With vdW-DF3-opt2, we obtain for InSiZr6 (space group P-6m2, #187) (remark: doubtful: it includes the strain energy of another functional's geometry) a formation enthalpy of -0.30 eV atom⁻¹.